| crystal | symmetry | case | theory | remark | result |
|---|---|---|---|---|---|
| single zinc adatom at a close-packed step of Ir(100) | - | - | r2SCAN+rVV10 | this method missed its lab check on barriers | terrace hopping barrier, upper terrace 0.758 eV; energy barrier for hops parallel to the step, at its lower edge 0.591 eV; Ea for step descent by hopping (initial state at the upper step edge) 0.979 eV; Ehrlich–Schwöbel barrier via hopping (saddle-point energy at the step minus that on the terrace) 0.269 eV |
| amorphous oxide of Ga and Zn in the atomic ratio 2:1 | - | O atom (bonded to 2 Ga and 1 Zn; 3.20 Å from the defect) (the lower in coupling of 2 such) at an O vacancy (charge +2; the missing O was bonded to 3 Ga; nearest metals Ga at 1.9 Å, Ga at 1.9 Å, Ga at 2.1 Å, Ga at 3.2 Å and Zn at 3.5 Å) | LAK on r2SCAN geometries | such values missed their lab check; a learned potential made the glass; includes a lasting rearrangement of the glass; the sign means little, as η is near 1 | electric quadrupole coupling constant C_Q of the O-17 nucleus -5.19 MHz |
| reaction HCl* → Cl* + H* on Ni-terminated δ-Ni2Si(100) (axes b < a < c) precovered with 2.9 PF3 per nm² | - | in-plane cell area 1.05 nm² | harmonic transition-state theory on rev-vdW-DF2 | this method missed its lab check on clean surfaces' barriers | base-10 logarithm of the forward reaction rate constant in s⁻¹ at 200 °C 12.8; base-10 logarithm of the forward reaction rate constant in s⁻¹ at 300 °C 12.8; base-10 logarithm of the forward reaction rate constant in s⁻¹ at 400 °C 12.8; lg(k_rev/s⁻¹) at 300 °C, site-normalised, unit coverages 4.3 |
| α-quartz silica | P3₂21 | Mg-Li pair (Mg_Si–Liᵢ), overall spin moment 2 μB when the defect charge is +1, 1 μB when it is 0 | r²SCAN | the spin is unsure; such values missed their lab check | E(q = +1, Req of q = 0) − E(q = +1, Req of q = +1) 0.56 eV; S (q = +1, from the q = 0 geometry) 9.2; effective mode energy in charge state +1, one-dimensional +1/0 configuration coordinate 35 meV; E(q = 0, Req of q = +1) − E(q = 0, Req of q = 0) 0.69 eV; S (q = 0, from the q = +1 geometry) 11; effective mode energy in charge state 0, one-dimensional +1/0 configuration coordinate 41 meV |
| rutile tin dioxide | P4₂/mnm | substitutional Ca impurity at the Sn site, charge -1, spin 1/2, about Cs symmetry, nucleus: Ca with 6 O at 2.19 to 2.37 Å, part of the defect, 2.37 Å from the atom with the most spin | HSE06 | - | CQ(⁴³Ca) -3.68 MHz; nuclear quadrupole coupling asymmetry η 0.19; ∫(ρ↑ − ρ↓) dV over the atom's Voronoi cell -0.003 electrons; s-orbital spin population in the atom's PAW sphere -0.001 electrons; atomic p spin population ρp (PAW sphere) -0.001 electrons; d contribution to the site's PAW-sphere spin magnetisation -0.002 electrons |
| amorphous oxide with a metal composition of In:Ga:Zn = 4:1:1 | - | O atom (of a hydroxyl; neighbours Ga at 2.05 Å (which has 6 O), In at 2.26 Å (5 O), In at 2.34 Å (6 O); H at 0.991 Å; 0.99 Å from the defect) at interstitial H (charge +1; as a hydroxyl; nearest metals Ga at 2.7 Å, In at 2.7 Å, In at 2.8 Å, In at 2.9 Å and In at 3.0 Å), 1 eV smearing, energy calibration from the experimental ZnO peak position | r2SCAN with half a core hole | not checked against measurements; a learned potential made the glass; includes a lasting rearrangement of the glass | O K-edge XAS peak cross-section (1st of 4 peaks) 0.73 Mb; O K-edge XANES peak height (absolute cross section, 2nd of 4 peaks) 0.89 Mb; peak absorption cross section σ_peak at the oxygen K edge (3rd peak out of 4) 1.10 Mb; O K-edge NEXAFS peak height (absolute cross section, 4th of 4 peaks) 1.17 Mb |
| wurtzite GaN | P63mc | Mg on Ga's site next to Zn on Ga's site, charge -1, spin 1/2, about C1 symmetry, nucleus: N with 3 Ga at 1.92 to 1.94 Å and 1 Zn at 2.01 Å, 3.15 Å from the atom with the most spin | HSE06 | - | ¹⁴N isotropic hyperfine coupling constant 10.8 MHz; axial part b of the ¹⁴N hyperfine interaction (A∥ = a_iso + 2b) 6.71 MHz; ¹⁴N quadrupole coupling constant e²qQ/h 0.64 MHz; nuclear quadrupole coupling asymmetry η 0.55; ∫(ρ↑ − ρ↓) dV over the atom's Voronoi cell 0.128 electrons; s-orbital spin population in the atom's PAW sphere 0.005 electrons |
| the gas-phase protolysis Si(CH3)4 + HI → SiI(CH3)3 + CH4 | - | - | ωB97X-D3(BJ) | - | interatomic distance R(Si-I) of the newly created bond in the first product 2.45 Å; Mayer's bond order for the new silicon-iodine bond in the first-listed product 1.06; Hirshfeld partial charge on the Si atom of the first product 0.35 e; r(H–C) for the bond formed in the second product 1.10 Å; Mayer bond order (MBO) of the newly formed H–C bond in the second product 1.00 |
| β-Si3N4 | P63/m | Si on N's site next to Ti on Si's site, charge +2, spin 3/2, on the N site with 3 Si at a mean 1.74 Å, about Cs symmetry, nucleus: N with 3 Si at 1.72 to 1.76 Å, 3.34 Å from the atom with the most spin, mean of 2 alike | HSE06 | the ground state is unsure | smallest-magnitude principal value of the ¹⁴N hyperfine tensor 4.46 MHz; ¹⁴N principal hyperfine coupling constant (middle by magnitude) 4.57 MHz; principal ¹⁴N hyperfine coupling constant of largest magnitude 6.26 MHz; core-polarization correction to the ¹⁴N Fermi-contact hyperfine coupling -0.42 MHz |
| HNMe2 adsorbed on Pt(111), with a quarter layer of O in fcc hollows (2×2) | - | coverage 0.94 × 10¹⁴ cm⁻², molecular state | vdW-DF2 | not checked against measurements | Ead (negative values indicate attraction to the surface) -1.09 eV |
| reaction Al(N(CH3)2)3* → Al(N(CH3)2)2* + N(CH3)2* on Al-terminated RuAl(100) precovered with 1.9 dmbd per nm² | - | 1.61 nm² cell, dmbd: 2,3-dimethylbutadiene | harmonic transition-state theory on rev-vdW-DF2 | this method missed its lab check on clean surfaces' barriers; the layer rearranges into a higher form than its reference, and a lower one may exist; may be too fast, as any rise to the separated fragments isn't counted | base-10 logarithm of the forward reaction rate constant in s⁻¹ at 200 °C -7.4; base-10 logarithm of the forward reaction rate constant in s⁻¹ at 300 °C -4.6; base-10 logarithm of the forward reaction rate constant in s⁻¹ at 400 °C -2.6; log10 of the reactive sticking probability at 300 °C, assuming no blocking by the layer -15.7 |
| amorphous oxide with a metal composition of In:Ga:Zn = 5:1:3 | - | O atom (bonded to 1 Ga and 3 Zn at 1.82 to 2.06 Å), quenched sample no. 6, free of defects | r2SCAN with semicore states | such values missed their lab check; a learned potential made the glass; the sign means little, as η is near 1 | electric quadrupole coupling constant C_Q of the O-17 nucleus 1.62 MHz |
| perovskite BaTiO3 with 1 W for Ti and 1 Ba vacancy in 8 formula units | - | lowest arrangement found, stress-free, space group R3m, pseudocubic axes a ≤ b ≤ c | r2SCAN+rVV10 | this method missed its lab check; the cell is polar, so this may be a frozen ferroelectric's response | soft-mode wavenumber along a 60 cm^-1; frequency of the b-polarised soft phonon 60 cm^-1; soft-mode wavenumber along c 60 cm^-1; Δε_soft/ε_ion along a 0.22; soft-mode fraction of the ionic dielectric constant along b 0.22; soft-mode fraction of the ionic dielectric constant along c 0.22 |
| zinc-blende AlAs | F-43m | Cr on Al's site, in its lowest form at each charge | HSE06 | not checked against measurements | ε(+1/0) − E_VBM at ΔV/V = -1.5% (hydrostatic) 0.351 eV; ε(+1/0) − E_VBM at ΔV/V = +1.5% (hydrostatic) 0.339 eV; Ev-referenced +1/0 charge-state transition energy at -2% biaxial strain in the (001) plane, most favourable orientation 0.179 eV; Ev-referenced +1/0 charge-state transition energy at +2% biaxial strain in the (001) plane, most favourable orientation 0.146 eV; ε(+1/0) − E_VBM for the lowest-energy orientation under [110] uniaxial stress at -1% strain 0.271 eV; ε(+1/0) − E_VBM for the lowest-energy orientation under [110] uniaxial stress at +1% strain 0.264 eV |
| zirconium disilicide | Cmcm | substitutional Bi impurity at the Si site, lowest-energy inequivalent site, rich limits bounded by the elemental phases or spontaneous vacancy formation, competing compounds not considered | RPBE on r2SCAN geometries | not checked against measurements | Bi impurity formation energy in the Zr-rich limit, referenced to bulk Bi 1.09 eV; Bi impurity formation energy in the Si-rich limit, referenced to bulk Bi 1.92 eV |
| IGZO | P2/m | Li-W pair (Li_Zn–W_In), Ga and Zn ordered in rows, charge +1, spin 1/2, on the In site with 6 O at a mean 2.19 Å, about C1 symmetry, nucleus: W with 6 O at 1.85 to 2.08 Å, part of the defect and with the most spin | DD-PBE0 on HSE06 geometries | sensitive to the k-mesh | ∫(ρ↑ − ρ↓) dV over the atom's Voronoi cell 0.767 electrons |
| 4H-silicon carbide | - | Si-O pair (Si_C–Oᵢ), at the h site of C, total magnetic moment 0 μ_B for q = +2 and 1 μ_B for q = +1, metastable configuration for q = +1 | HSE06 | one charge is never the lowest (negative U); such energies were too low in their lab check | vertical photoluminescence energy for electron capture at charge +2 0.59 eV; vertical optical ionization energy, electron to the conduction band, initial charge state +1 2.71 eV; vertical luminescence energy for valence-band hole capture, initial defect charge +1 0.43 eV; vertical optical transition energy for hole ionization at q = +2 2.55 eV |
| phosphorus substituting for scandium at the coincidence interface of Al₃Sc(111) with Si-terminated zinc-blende (3C) SiC(111) | - | solute coverage 1 atom per 1.16 nm², 4:13 coincidence cell, 13.9° rotation, SiC strained 4.1% and 4.1% | r²SCAN | not checked against measurements; an idealized interface, with no sites tried inside the SiC; the conductor would break within itself first | surface segregation energy of a substitutional solute from bulk Al₃Sc onto the Al₃Sc fracture surface (< 0 when bound) -1.20 eV |
| theta-alumina | - | N-N pair (N_O–N_O), charge -1, spin 1/2, on the O site with 3 Al at a mean 1.79 Å and the O site with 3 Al at a mean 1.79 Å, about C2h symmetry, nucleus: O with 4 Al at 1.80 to 2.05 Å, 2.79 Å from the atom with the most spin, mean of 4 alike | DD-PBE0 on HSE06 geometries | this charge is never the stable one | isotropic ¹⁷O HFCC 4.45 MHz; anisotropic ¹⁷O hyperfine coupling constant b (A∥ = a + 2b) -0.15 MHz; nuclear quadrupole coupling constant of ¹⁷O 1.19 MHz; ∫(ρ↑ − ρ↓) dV over the atom's Voronoi cell -0.003 electrons |
| wz-GaN:Be,Zr with 4.17% Be and 4.17% Zr as percentages of all cation sites | - | stress-free, Ga₄₄Be₂Zr₂N₄₈ SQS supercell, one configuration, monodomain | HSE06 | the same calculation in r2SCAN+rVV10 missed its lab check | piezoelectric coefficient d33 3.1 pm/V; piezoelectric coefficient d31 -1.5 pm/V; piezoelectric coefficient d15 -2.8 pm/V; effective piezoelectric coefficient d33,f of a clamped film along c 2.26 pm/V |
| isolated P adatom on an h-BN monolayer | - | - | transition-state theory on PBEsol | the same calculation in r2SCAN+rVV10 missed its lab check on barriers; the search for paths was incomplete; a saddle lies slightly off the traced path; the saddle is unconfirmed; assumes that the spin changes freely along the path; functionals disagree on its spin; the prefactor is assumed, and may be tenfold off | hop frequency per pathway in the easiest direction at 25 °C 3.5e+09 s⁻¹; hop frequency per pathway in the easiest direction at 100 °C 2e+10 s⁻¹; hop frequency per pathway in the easiest direction at 250 °C 1.5e+11 s⁻¹; hop frequency per pathway in the easiest direction at 400 °C 5.1e+11 s⁻¹ |
| amorphous oxide of Ga and Zn in the atomic ratio 1:2 | - | O atom (bonded to 2 Ga and 2 Zn; 3.90 Å from the defect) at an O vacancy holding one H (charge +1; as H on metal; the missing O was bonded to 1 Ga and 2 Zn; nearest metals Ga at 1.8 Å, Zn at 1.9 Å, Zn at 2.6 Å, Zn at 3.4 Å and Ga at 3.4 Å) | r²SCAN | such values missed their lab check; a learned potential made the glass | electric quadrupole coupling constant C_Q of the O-17 nucleus -4.00 MHz; asymmetry parameter of the nuclear quadrupole interaction 0.75 |
| layer of (001)-oriented m-HfO₂ with an amorphous SiO₂ underlayer | - | Si atom (bonded to 1 F at 1.67 Å and 2 O at 1.70 to 1.86 Å; bonded to the added F; 1.8 Å into the amorphous SiO2 from the interface) at an O vacancy with added 2 F (charge -2; 0.2 Å into the amorphous SiO2 from the interface) in a stack | PBEsol ΔSCF on HSE06 geometries | atoms' shifts narrowly missed their lab check; one small model of the interface; atoms move off their sites; the frozen core made Si's shifts 12% too large in test molecules | ΔEB(Si 2p) relative to the same atom in the defect-free system -2.79 eV; initial-state part of the defect-induced Si 2p BE shift (same atom, with vs. without the defect) -2.64 eV; final-state (screening) contribution to the Si 2p binding energy shift relative to the same atom in the defect-free structure -0.15 eV |
| amorphous Ga2O3 | - | Ga atom (bonded to 5 O at 1.85 to 2.07 Å), defect-free, quenched sample 6 | LAK on r2SCAN geometries | such values missed their lab check; a learned potential made the glass | ⁷¹Ga quadrupolar coupling constant C_Q -20.0 MHz |
| an extra Ni atom in hydrogenated amorphous carbon (a-C:H) with 36% H | - | charge -1, Fermi level at mid-gap, mean over cells' lowest sites | HSE06 on r2SCAN geometries | not checked against measurements; the glass is a bond-switching model | solution energy referenced to the isolated Ni atom -1.14 eV |
| O vacancy with 2 N in place of 2 O beside it near the interface of amorphous Al2O3 on β-Ga2O3(-201) | - | 1.1 Å into β-Ga₂O₃ from interface 1 | HISS | one site in one model; involves a charge at which two N have bonded as N2 or its anion; the defect moves or rebonds away from this site; includes a wider rearrangement of the stack; the same calculation in HSE06 missed its lab check | (+6/+4) charge-state transition level above the valence-band edge of β-Ga₂O₃ 2.40 eV |
| adsorbed SiI₂OCH₃ on Si-terminated NbSi₂(101̄2) carrying 11.7 pre-adsorbed O per nm² | - | in-plane cell area 1.53 nm² | rev-vdW-DF2 | the surface itself rearranges; the layer rearranges into a lower form than its reference; may include a further rebuilding of the surface | q_Bader(ads) -0.37 e; adsorbate-induced work function change -0.78 eV; top harmonic vibrational frequency of the adsorbed species 3078 cm^-1 |
| amorphous Ru₃₇Ta₃₇N₂₆ with one Ta atom replaced by P | - | averaged over sites | r²SCAN | a learned potential made the glass | net Bader charge of P -0.09 e; atomic volume of P from Bader analysis 15.3 Å³; local magnetic moment of P 0 μB; distance between P and the closest atom 2.02 Å |
| the intermediate in the aqueous cleavage of the Ge-O bond of Ge(OH)3-OH by acid hydrolysis with H3O⁺ | - | 3 further explicit waters, etchant at 1 mol/L, associative path; at this point: adduct | B3LYP-D4/C-PCM | - | Ge–O distance to the leaving group 2.039 Å |
| O vacancy near the interfaces of Hf₀.₅Zr₀.₅O₂ over SiO₂ on Si(001) | - | 2.2 Å into amorphous SiO₂ from interface 4, the lower (001) face of Si against SiO₂, site bonded to 2 Si | r²SCAN | one site in one model; shallow levels aren't counted | q for all EF within the Si band gap 0.00 e |
| bilayer of GaSe-type GaInS2 (S-Ga-In-S from the bottom) on PtSe2 in AbC BccB stacking | - | registry given bottom first, anions in caps, strained to a shared lattice constant a | rev-vdW-DF2 | not checked against measurements; sensitive to the choice of valence shells | energy relative to AbC AbbA stacking 13.38 meV per unit cell; interlayer gap Δz between the interfacial atomic planes 3.103 Å |
| the gas-phase ligand exchange ReF6 + SiH2Cl2 → ReClF5 + SiH2ClF | - | - | ωB97X-D3(BJ) | - | interatomic distance R(Re-Cl) of the newly created bond in the first product 2.24 Å; Mayer's bond order for the new rhenium-chlorine bond in the first-listed product 1.22; Hirshfeld partial charge on the Re atom of the first product 0.84 e; r(Si–F) for the bond formed in the second product 1.59 Å; Mayer bond order (MBO) of the newly formed Si–F bond in the second product 1.11; q_Hirshfeld(Si) in product 2 0.44 e |